First-principles data

## FeRhCu2 (I-4m2)
r2SCAN meta-GGA results
magnetic moment per atom: 1.0 μB/atom